HSE06 run on RhTi3(001) slab (Cmcm, no. 63), 13.1 Å thick finished: calculated band gap = 0.00 eV
PBEsol run on In2Pd4LaMg (R-3m, no. 166) finished: lowest optical phonon at the zone centre (negative if imaginary) = 51.75 cm⁻¹
HSE06+D3 run on GaSeF (Pnnm, no. 58), two-dimensional structure, layer number N = 1 finished: calculated smallest direct gap = 4.201 eV
r²SCAN run on MgCd3Ge2 (Pn-3m) finished: density = 6.180 g/cm³, mean distance to the nearest neighbour = 2.807 Å, lattice constant a = 6.482 Å, mean distance from Mg to its 4 nearest neighbours = 2.807 Å, mean distance from Cd to its 4 nearest neighbours = 2.807 Å
LDA run on WAg (Cmme), (100) surface, 7.9 Å film finished: density of states within about 0.2 eV of the Fermi level = 0.457 states/eV per atom
HSE06 run on SnMgCs2Te4(100) slab (I-42m, no. 121), 9.0 Å thick finished: ionization potential = 5.89 eV
r²SCAN run on W2ZrHfC4(010) slab (C2/m, no. 12), 6.3 Å thick (remark: doubtful) finished: density of states within about 0.2 eV of the Fermi level = 0.476 states/eV per atom
rVV10 run on Hf3S3Se2Te (P3m1, no. 156), antimony-on-tellurium substitution (SbTe), on 1 of 4 sublattice sites finished: substitution energy = 1.16 eV